formula; case; functional; remark; result
initially bare Al(111), then modified (added O: 4.8 per nm²); recoil ejection of O from the surface, kick along the outward normal to the O atom, which has 3 O-Al bonds to the surface and lies 0.01 Å below the highest atom, 0.83 nm² cell at 0 K, one trajectory after a recoil of 9.763 eV; r2SCAN molecular dynamics; -; "PE gain (t = 5.07 fs) 1.25 eV; PE gain (t = 10.79 fs) 3.71 eV; PE gain (t = 16.62 fs) 5.49 eV; PE gain (t = 25.4 fs) 6.59 eV; PE gain (t = 36 fs) 7.21 eV; PE gain (t = 46.19 fs) 7.60 eV"
monoclinic HfO2(-111) after chlorination, with terminal and bridging Cl densities of 2.3 and 6.9 per nm²; recoil ejection of Cl from the surface, cell 1.31 nm², 0 K, highest Cl in the slab (1 Cl-Hf bond to the surface) recoiling with 9.236 eV at 50° from the outward normal, azimuth random and open, single trajectory; r2SCAN molecular dynamics; -; "PE gain (t = 11.64 fs) 0.99 eV; PE gain (t = 25.7 fs) 2.32 eV; PE gain (t = 39.38 fs) 3.03 eV; PE gain (t = 55.43 fs) 3.45 eV; PE gain (t = 73.83 fs) 3.68 eV; PE gain (t = 94.5 fs) 3.84 eV"
initially clean Cu(110) surface with S at a coverage of 16.7 × 10¹⁴ cm⁻²; recoil ejection of S from the surface, 0.72 nm² slab at 0 K, outermost S with 4 bonds to substrate Cu, launched at 5.734 eV along the outward normal, single run; r2SCAN molecular dynamics; -; PE gain (t = 129.6 fs) 5.03 eV
Mo(110), with half a layer of O in threefold hollows (2×1); one impact of a neutral 35 eV Ar atom, incident along the normal, aimed at a point 0.1 Å from the middle of the widest gap between the top atoms, on a line that passes 1.57 Å from Mo 0.1 Å below the top and 1.60 Å from Mo 0.1 Å below the top, slab at 0 K, depths below the host's highest atom, negative above it; r2SCAN molecular dynamics; one trajectory, not a mean; "PE gain (t = 36.5 fs) 17.49 eV; PE gain (t = 51.4 fs) 18.69 eV; PE gain (t = 74.4 fs) 20.09 eV; PE gain (t = 104.3 fs) 21.58 eV; PE gain (t = 132.5 fs) 23.27 eV; PE gain (t = 159.8 fs) 19.52 eV"
Si(100)-(2×1) where each dimer bears one NH2 on one atom and one H on the other, the NH2 all on the same side of the row; recoil ejection of Si from the surface, θ = 0° kick along the outward normal to Si, 13.48 eV, anchored by 4 Si-Si bonds, 3.49 Å below the highest atom, 1.18 nm² cell, 0 K, single trajectory; r2SCAN molecular dynamics; -; "PE gain (t = 56.91 fs) 8.35 eV; PE gain (t = 67.41 fs) 8.95 eV; PE gain (t = 80.35 fs) 9.62 eV; PE gain (t = 95.35 fs) 10.03 eV; PE gain (t = 109.57 fs) 10.24 eV"